amorphous ternary oxide containing indium and gallium in a mole ratio of 1 to 1, Ga atom (bonded to 5 O; 2.36 Å from the defect) at an O vacancy holding two H (charge +2; as one H on metal and a hydroxyl; the missing O was bonded to 3 Ga; nearest metals Ga at 1.9 Å, Ga at 2.0 Å, Ga at 2.4 Å, In at 3.3 Å and Ga at 3.3 Å) / HSE06 on r2SCAN geometries (remark: such values missed their lab check; a learned potential made the glass) / C_Q (e²qQ/h) of ⁷¹Ga: 19.4 MHz
amorphous Ga-Zn oxide (Ga:Zn = 1:1), Ga atom (bonded to 4 O at 1.81 to 1.85 Å), defect-free, quenched sample 7 / LAK on r2SCAN geometries (remark: such values missed their lab check; a learned potential made the glass) / C_Q (e²qQ/h) of ⁷¹Ga: -11.6 MHz
amorphous In-Ga oxide (In:Ga = 1:5), Ga atom (bonded to 4 O; 2.83 Å from the defect) at interstitial H (charge +1; as a hydroxyl; nearest metals Ga at 2.4 Å, Ga at 2.5 Å, Ga at 2.6 Å, Ga at 2.8 Å and Ga at 3.1 Å) / LAK on r2SCAN geometries (remark: such values missed their lab check; a learned potential made the glass; includes a lasting rearrangement of the glass) / C_Q (e²qQ/h) of ⁷¹Ga: 16.8 MHz
amorphous ternary oxide containing gallium and zinc in a mole ratio of 5 to 1, Ga atom (bonded to 6 O; to 5 O without the defect; 2.80 Å from the defect) at interstitial H (charge -1; as a hydroxyl; nearest metals Zn at 2.5 Å, Ga at 2.5 Å, Ga at 2.6 Å, Ga at 2.6 Å and Ga at 2.8 Å) / LAK on r2SCAN geometries (remark: such values missed their lab check; a learned potential made the glass; metals trap two of the electrons) / C_Q (e²qQ/h) of ⁷¹Ga: 12.1 MHz
amorphous ternary oxide containing indium and gallium in a mole ratio of 1 to 2, Ga atom (bonded to 5 O at 1.87 to 2.09 Å), pristine, quenched model 5 / LAK on r2SCAN geometries (remark: such values missed their lab check; a learned potential made the glass) / C_Q (e²qQ/h) of ⁷¹Ga: 15.0 MHz
non-crystalline In–Ga–Zn oxide with [In]:[Ga]:[Zn] = 2:3:1, Ga atom (bonded to 4 O at 1.82 to 1.91 Å) (the lower in coupling of 2 such), pristine, quenched model 7 / LAK on r2SCAN geometries (remark: such values missed their lab check; a learned potential made the glass) / C_Q (e²qQ/h) of ⁷¹Ga: -12.2 MHz
non-crystalline In–Ga–Zn oxide with [In]:[Ga]:[Zn] = 1:4:1, Ga atom (bonded to 5 O; 2.49 Å from the defect) at interstitial H (charge -1; as a hydroxyl; nearest metals Ga at 2.5 Å, Zn at 2.7 Å, In at 2.7 Å, Ga at 3.0 Å and In at 3.0 Å) / LAK on r2SCAN geometries (remark: such values missed their lab check; a learned potential made the glass; it may ionize in a larger cell; metals trap two of the electrons, and in HSE06 such forms are almost never as stable as charge +1; includes a lasting rearrangement of the glass) / C_Q (e²qQ/h) of ⁷¹Ga: 14.9 MHz
Ga2O3 in the amorphous state, Ga atom (bonded to 5 O and 1 H; to 5 O without the defect; 2.05 Å from the defect) at interstitial H (charge -1; as H on metal; nearest metals Ga at 1.6 Å, Ga at 2.0 Å, Ga at 3.1 Å, Ga at 3.6 Å and Ga at 3.6 Å) / HSE06 on r2SCAN geometries (remark: such values missed their lab check; a learned potential made the glass; usually not the lowest form at this charge) / C_Q (e²qQ/h) of ⁷¹Ga: -12.7 MHz
amorphous ternary oxide containing gallium and zinc in a mole ratio of 1 to 2, Ga atom (bonded to 4 O; 2.97 Å from the defect) at an O vacancy holding one H (charge +1; as H on metal; the missing O was bonded to 2 Ga and 1 Zn; nearest metals Ga at 2.1 Å, Zn at 2.3 Å, Ga at 2.4 Å, Ga at 3.0 Å and Zn at 3.2 Å) / LAK on r2SCAN geometries (remark: such values missed their lab check; a learned potential made the glass; includes a lasting rearrangement of the glass) / C_Q (e²qQ/h) of ⁷¹Ga: 7.3 MHz